Computed values

PBEsol on HSE06 geometries predicts that Ag in an interstitial position (Agᵢ) in GaN (charge +2, spin 1/2, about Cs symmetry, nucleus: Ag with 5 N at 2.07 to 2.45 Å and 5 Ga at 2.35 to 2.57 Å, part of the defect, 2.07 Å from the atom with the most spin) (remark: transition-metal guests' couplings missed their lab check; the orbital term is left out, and may be large) has a ¹⁰⁷Ag isotropic hyperfine parameter A_iso of -25.0 MHz and an axial component b of the ¹⁰⁷Ag hyperfine tensor (A∥ = A_iso + 2b) of -13.3 MHz.